crystal	symmetry	system	theory	remark	result
RuTe8Cl2	C2/c	-	r²SCAN+rVV10	-	hole effective mass m_h* at 11° from [100] 0.32 m₀; effective hole mass along a direction tilted 11° from the normal to the a–b plane 0.82 m₀; hole effective mass along [010] 3.3 m₀
Rb3HSe2O8	C2/c	-	r²SCAN shifted to the HSE06 gap	-	589 nm index of refraction with vibration direction approximately normal to (100) 1.59; n(589 nm) at 3° from c 1.63; RI at 589 nm (along b) 1.64
Mg5Zn4Sn	P4/mmm	119Sn Mössbauer resonance	DFT (r2SCAN)	-	Sn isomer shift relative to CaSnO3 or SnO2 2.51 mm/s; Sn quadrupole splitting 0.48 mm/s; EFG V_zz (Sn) -5.74 ×10²¹ V/m²; Sn quadrupolar asymmetry parameter η_Q 0.00
LaCo2Ni	R3m	-	DFT (r2SCAN)	metallic, and in good metals electrons carry most of the heat	B/G ratio 4.60; v_l 3.88 km/s; speed of sound (transverse waves) 1.59 km/s; average elastic wave velocity v_m 1.80 km/s; characteristic Debye temperature Θ 206 K; minimum phonon thermal conductivity 0.58 W/m-K
RbGdMnO3	Cmcm	-	r²SCAN+U	-	energy above the hull (EAH) 108 meV per atom; density ρ 5.17 g/cm^3
Y3CuN	Cmcm	-	DFT (r2SCAN)	-	K_0 83 GPa
Ta3WCr8	P3m1	-	DFT (r2SCAN)	-	EFG V_zz (W) 0.48 ×10²¹ V/m²; W quadrupolar asymmetry parameter η_Q 0.00
AcNiZn	P-6m2	-	DFT (r2SCAN)	-	real permittivity ε′ at 633 nm -11; absorptive part ε_2 of the complex permittivity for 633 nm light 21